crystal, symmetry, functional, remark, highest Γ-point phonon frequency [cm⁻¹]
trigonal Ca3TiAl2O9, #164, MACE-MPA-0 (machine-learned potential), without LO-TO splitting, 760